First-principles data

At the PET-OMat-S (machine-learned potential) level, In2Al3N2Sb3 (Cm, No. 8) shows a bulk modulus B0 of 63 GPa.
According to EAM (force field), MoTa (C2/m, No. 12) has a bulk modulus B0 of 223 GPa.
According to PBEsol, CoNiPt2 (P-6m2) has a bulk modulus B0 of 253 GPa.
According to r²SCAN, Mn5WZr4 (P4/mmm, No. 123) (on the lattice of Ti4WMn5) has a bulk modulus B0 of 287 GPa.
According to r²SCAN, AlCdPd2Sr (I-4m2, No. 119) has a bulk modulus B0 of 75 GPa.
According to r²SCAN, Fe4TiHf3 (P4/mmm, No. 123) has a bulk modulus B0 of 186 GPa.
According to AM05, MgHgS2 (R3m, No. 160) has a bulk modulus B0 of 55 GPa.
At the SevenNet-0 (machine-learned potential) level, Al3Co2Mo (P4/mmm, No. 123) (remark: doubtful: it relaxed to a cell whose proportions differ from the given one's by over 8%) shows a bulk modulus B0 of 194 GPa.